When As on Si's site next to interstitial C in diamond cubic Si (Fd-3m) (charge +1, C1 symmetry) is calculated with DFT (r2SCAN), the mean C–Si distance over 2 neighbors of the defect C atom in a 64-site cell with one k-point is 1.759 Å and the net spin magnetic moment is 0 Bohr magnetons.